Computed values

According to PBE0-D3(BJ), the gas-phase reaction SnCl3Br → SnCl2Br + Cl has a R(Sn-Cl_LG) in the reactant, LG = leaving group of 2.294 Å, a total WMBO to the leaving ligand of 0.84, a k<sub>rel</sub> (relaxed force constant) of the bond undergoing dissociation of 246 N/m, a q<sub>Bader</sub>(leaving ligand) in the reactant of -0.52 e and an electronic dissociation energy with fragments kept at their geometries in the reactant of 348 kJ mol⁻¹.